Computed values

formula	case	method	remark	nuclear quadrupole coupling constant C_Q of ¹⁷O [MHz]
amorphous form of InGaZnO4	O atom (bonded to 2 In and 1 Zn; 2.94 Å from the defect) at an O vacancy (charge 0; the missing O was bonded to 1 In, 1 Ga and 2 Zn; nearest metals In at 1.7 Å, Ga at 1.7 Å, Zn at 2.4 Å, Zn at 2.8 Å and In at 3.6 Å)	HSE06 on r2SCAN geometries	such values missed their lab check; a learned potential made the glass	4.11